First-principles data

Formula & Symmetry & Case & Functional & Remark & Ru-rich equilibrium activation enthalpy of diffusion via V_Ru, with its most stable site as the zero of energy [eV] & Equilibrium activation energy for diffusion by the Al vacancy mechanism, relative to its most stable site (Ru-rich limit) [eV] & Equilibrium activation energy for diffusion by the Ru vacancy mechanism, relative to its most stable site (Al-rich limit) [eV] & Al-rich equilibrium activation enthalpy of diffusion via V_Al, with its most stable site as the zero of energy [eV] \\
\hline
RuAl (ruthenium aluminide) & Pm$\bar{3}$m, #221 & solute Ca atoms, chemical potentials bounded by the elemental phases or spontaneous vacancy formation, competing compounds not considered & RPBE on r2SCAN geometries & the same calculation in r2SCAN missed its lab check; this route is in doubt & 3.45 & 4.97 & 2.09 & 8.69 \\